Calculated properties

## Sr6NbO8 (space group I4/mmm), Cl atom occupying an O lattice site (6-fold site), 1 in every 16 substituted
r²SCAN+D3(BJ) results
substitution energy: 4.45 eV

## In2Te (space group C2/m)
optPBE-vdW results
calculated band gap: 0.00 eV

## KZrTe2(11-20) (space group R3m), film thickness 4.1 Å
r2SCAN meta-GGA results
mean distance to the nearest neighbour: 3.032 Å
distance between the film's outermost nuclei: 2.655 Å
shortest distance between two atoms: 2.832 Å

## Sc7CoCl12 (space group R-3), Zr atom occupying a Sc lattice site (next to 5 Cl and 1 Co), 1 in every 14 substituted
PBE0-1/3 results
calculated widest gap near the Fermi level: 1.862 eV
calculated gap between filled and empty levels: 1.862 eV
net spin moment of the cell: 1 μB
largest spin moment on one atom: 1.108 μB

## VSiC2 (space group P3m1), Ga atom occupying a Si lattice site (site 2 of 3), 1 in every 12 substituted
MACE-MPA-0 (machine-learned potential) results
substitution energy: 0.94 eV

## Pd2Cu7Al2Sn (space group Imm2)
DFT (PBEsol) results
energy of formation: -0.27 eV per atom

## ordered ScTe0.5S0.5(11-20) (space group P6_3/mmc), film thickness 3.8 Å
r2SCAN meta-GGA results
calculated band gap: 0.00 eV

## MoMn2Ga (space group P4/mmm), W substituting for Mo, 12.5% W
r2SCAN meta-GGA results
remark: doubtful
density of states within about 0.4 eV of the Fermi level: 0.736 states/eV per atom
spin polarisation near the Fermi level: 40.40 %
net spin moment of the cell: 39.32 μB
largest spin moment on one atom: 2.931 μB